reaction Zn(dmap)* → Zn* + dmap* on Cu(111), dmap: 1-dimethylamino-2-propoxide by harmonic transition-state theory on optB88-vdW//rev-vdW-DF2 (remark: the same calculation in rev-vdW-DF2 missed its lab check on barriers) → log10 of the forward rate constant in s⁻¹ (200 °C) 5.3, log10 of the forward rate constant in s⁻¹ (300 °C) 6.6, log10 of the forward rate constant in s⁻¹ (400 °C) 7.5, log10 of the backward rate constant in s⁻¹ (300 °C, per site at unit coverages) 9.6
Ir (space group Fm-3m), free-standing 0.67 nm thick (111) film, 3 atomic layers, with 7.8 Cl atoms/nm² adsorbed in an ordered layer on the top face, 300 K, current along [10-1] by PBEsol + non-self-consistent spin-orbit coupling on rescaled r2SCAN geometries (remark: not checked against measurements; the adsorbed atoms are so close that they probably repel and overlap) → ballistic conductance per width 12.1 G₀/nm, ballistic conductance per cross-sectional area 1.41 ×10¹⁵ S/m², ratio to the bulk's ballistic conductance per area 0.728, ratio to the bulk's conductivity (at the same constant relaxation time) 0.445, ratio to the clean film's ballistic conductance (along the same crystal direction) 0.699
gaseous [GaBr3]2, name: gallium tribromide dimer by ωB97X-D3(BJ) → zero-point energy 0.179 eV, lowest harmonic wavenumber 14 cm-1, highest harmonic wavenumber 371 cm-1
corundum (alumina), substitutional phosphorus impurity at the oxygen site (P(O)), net magnetization 0 μB (q = +5), 1 μB (q = +4) by HSE06 (remark: it has rearranged away from the named sites; an unsure charge correction) → transition level above valence band (+5/+4) 2.19 eV, transition level below conduction band (+5/+4) 5.92 eV
single gas-phase pair of neutral Kr and Rh atoms, vs. Ecm, classical scattering on the repulsive part of V(r), lowest state found by scalar-relativistic LDA (remark: not checked against measurements) → momentum-transfer cross section (at 100 eV) 4.57 Å², momentum-transfer cross section (at 300 eV) 2.97 Å², momentum-transfer cross section (at 1000 eV) 1.66 Å², momentum-transfer cross section (at 3000 eV) 0.866 Å²
InCu₂Lu₂ (space group P4/mbm), crystal structure from r2SCAN by r2SCAN + SOC → mean Fermi velocity 4.96 ×10⁵ m/s
SiH₃CH₃(ads) → CH₃(ads) + SiH₃(ads) on mixed-terminated (Si/Ti) Ti₅Si₃(0001) by rev-vdW-DF2 (remark: this method missed its lab check; the program warned about an electronic state; it probably has a faster way to split) → activation barrier from the adsorbed reactant 1.16 eV, energy of the transition state relative to the gas-phase reactant -1.33 eV
gas-phase reaction SbHF⁻ → SbH + F⁻ by ωB97M-V//ωB97X-D3(BJ) (remark: not checked against measurements) → dissociation energy at 0 K 2.26 eV
TS2 for cleavage of the Si–N bond of Si(NHSiH₃)₃–NH₂ (silicon nitride cluster model) by aqueous HF, 3 further explicit waters, etchant at 1 mol/L, associative path; at this point: Si-N breaks by B3LYP-D4/C-PCM → Si-N distance (bond to the leaving group) 2.736 Å, magnitude of the imaginary frequency 84 cm-1
Nb (space group Im-3m), in tension along [110], other stresses relaxed by PBEsol → true tensile stress (at 12.5% tensile strain) 13.4 GPa
gas-phase dissociative electron attachment e⁻ + Mo(O)EtCl → MoOCl + C2H5⁻ by PBE0-D3(BJ)//ωB97X-D3(BJ) (remark: not checked against measurements; a ground state's spin is unsure) → thermochemical threshold energy at 0 K 2.88 eV
rutile TiO2 with 1 Al for Ti and 1 F for O in 8 formula units, lowest arrangement found, (110) film at -2% biaxial strain, space group Cm, the ideal rutile cell's axes a ≤ b by r2SCAN+rVV10 (remark: this method missed its lab check; the cell is polar, so this may be a frozen ferroelectric's response; r2SCAN+rVV10 missed a lab check of how strain shifts anatase's soft mode; undoped rutile TiO2 comes out much too soft) → soft-mode frequency along a 70 cm-1, soft-mode frequency along b 70 cm-1, soft-mode frequency along c 174 cm-1, soft-mode share of the ionic permittivity along a 0.36, soft-mode share of the ionic permittivity along b 0.36, soft-mode share of the ionic permittivity along c 0.13
single gas-phase pair of neutral Lu and Au atoms, spin treatment: unrestricted, state: lowest found by scalar-relativistic r2SCAN → expectation value of S² (1 Å apart) 2.02, expectation value of S² (1.1 Å apart) 2.01, expectation value of S² (1.2 Å apart) 2.01, expectation value of S² (1.3 Å apart) 2.01, expectation value of S² (1.4 Å apart) 2.01, expectation value of S² (1.5 Å apart) 2.01
reaction Rh(hfac)(CO)2(g) + 1/2 Al(CH3)3(g) → Rh(s) + 1/2 Al(hfac)(CH3)2(g) + 1/2 Hhfac(g) + 1/4 C2H4(g) + 2 CO(g), Hhfac: hexafluoroacetylacetone (enol), hfac: hexafluoroacetylacetonate by RPBE//rev-vdW-DF2 (remark: this method missed its lab check, putting depositions too far uphill) → electronic reaction energy 0.64 eV, reaction free energy with each gas at 1 bar (200 °C) -0.61 eV, reaction free energy with each gas at 1 bar (300 °C) -0.85 eV, reaction free energy with each gas at 1 bar (400 °C) -1.09 eV
pristine (010) facet of Pnma NiSi (smallest lattice constant b), Cl atom (bonded to Ta, and to Si of the surface) of intact adsorbed TaCl5, surface coverage 0.89 nm⁻² by r2SCAN ΔSCF on r2SCAN+rVV10 geometries (remark: not checked against measurements; the thin slab distorts; the surface is metastable, as it has a lower form; at best metastable, as a reacted form is lower) → core-level Cl 2p3/2 binding-energy shift (relative to Cl bonded to Ta in gaseous TaCl5, 2.32 Å from its heavy neighbour, after adding the adsorbate-free surface's work function) -1.41 eV, initial-state part of the Cl 2p3/2 shift (relative to Cl bonded to Ta in gaseous TaCl5, 2.32 Å from its heavy neighbour, after adding the adsorbate-free surface's work function) 0.75 eV, final-state (screening) part of the Cl 2p3/2 shift (relative to Cl bonded to Ta in gaseous TaCl5, 2.32 Å from its heavy neighbour, after adding the adsorbate-free surface's work function) -2.16 eV
gas-phase dissociative electron attachment e⁻ + SeCl(NEtMe) → SeCl⁻ + NEtMe by PBE0-D3(BJ)//ωB97X-D3(BJ) (remark: not checked against measurements) → thermochemical threshold energy at 0 K -0.08 eV